Computed values

We ran r2SCAN+rVV10 on potassium hexabromoosmate(IV) in P21/c and found that its ρ is 4.66 g cm⁻³, its energy above the convex hull of competing phases is -38 meV per atom and its cohesive energy is 3.20 eV atom⁻¹.
We ran r²SCAN on 1212-type Ba2Cu2O7TlY and found that its ρ is 7.21 g cm⁻³, its energy above the convex hull of competing phases is -4 meV per atom and its cohesive energy is 4.98 eV atom⁻¹.